DFT results

crystal & space group & measured & method & remark & heat of formation [eV/atom] \\
\hline
In2SeS & P-1 & - & LDA & doubtful: it includes the strain energy of another functional's geometry & -0.5 \\
trigonal BiSe₄V & #156 & - & MACE-MPA-0 (machine-learned potential) & doubtful: it includes the strain energy of another functional's geometry & -0.3 \\
Ga3AlN2Sb2 & Pmm2 & - & GGA-PBEsol & - & -0.1 \\
monoclinic O₃PbS & #11 & O3PbS (phase not stated): formation enthalpy -1.389 eV/atom (298 K) & GGA-PBEsol & - & -1.4 \\
cubic BiCr₃F₁₂ & #229 & - & PBE+U & - & -2.9 \\
cubic CsO₆S₂ & #227 & - & GGA-PBE & - & -0.6 \\
tetragonal Cu₅Ni₄Pt & #123 & - & MACE-MPA-0 (machine-learned potential) & - & 0.0 \\
Ge3Si5 & P3m1 & - & SCAN & doubtful: it includes the strain energy of another functional's geometry & 0.0 \\